tetragonal Li2InGaSe4 [No. 82] by DFT (r2SCAN) -> static dielectric constant ε0 8
SrCa3S4 [P4/mmm], +1.5% uniaxial strain along [110], other dimensions held by DFT (r2SCAN) -> static dielectric constant ε0 12
wurtzite MgSe [P63mc], +2% biaxial strain in the (0001) plane by DFT (r2SCAN) -> static dielectric constant ε0 7
LiNaAg2I4 [I-42m] by DFT (PBEsol) -> static dielectric constant ε0 6
RbTlS [R3m] by r²SCAN+D3(BJ)-ATM -> static dielectric constant ε0 9
wurtzite ZnSe, uniaxially strained by +1% along [11-20], zero transverse strain by DFT (r2SCAN) -> static dielectric constant ε0 9; vs experimental value: unstrained ZnSe (F-43m): static permittivity 9.1 (clamped)
tetragonal NaZn2GaO4 [No. 121], (110) in-plane biaxial strain of +2%, no out-of-plane cell relaxation by DFT (PBEsol) -> static dielectric constant ε0 9
Cs2N3I [P4/mbm] by DFT (PBEsol) -> static dielectric constant ε0 7
GaPOS3 [P1] by DFT (PBEsol) -> static dielectric constant ε0 8
rhombohedral Ba2SeTe [No. 166] by DFT (PBEsol) -> static dielectric constant ε0 13
ZnAlBO4 [I-4] by DFT (r2SCAN) -> static dielectric constant ε0 7
orthorhombic ZnCdTe2 [No. 26] by DFT (r2SCAN) -> static dielectric constant ε0 10
rhombohedral Ba2SbBr [No. 166] by DFT (PBEsol) (remark: doubtful) -> static dielectric constant ε0 16
β-BaZrP2O8 by DFT (r2SCAN) -> static dielectric constant ε0 13
orthorhombic BaSr3O8 [No. 71] by DFT (PBEsol) -> static dielectric constant ε0 17
triclinic Na2InYIBr5 [No. 1] by DFT (PBEsol) -> static dielectric constant ε0 10